Computed values

* orthorhombic PtAgCuAl in Pmmm: optB88-vdW ΔH_f -0.36 eV atom⁻¹
* CaCuTiO4 in I4mm: PBE ΔH_f -2.10 eV atom⁻¹